DFT results

GB diffusion of Cu in the Σ5 (310)[001] symmetric tilt GB of fcc Rh by PBEsol (remark: the same calculation in r2SCAN missed its lab check) => substitutional Cu energy relative to the most stable Cu site there 0.00 eV, substitutional copper–rhodium vacancy pair energy relative to the most stable copper state there 1.43 eV, E(Cu interstitial or interstitialcy) − E(most stable Cu state there) 0.49 eV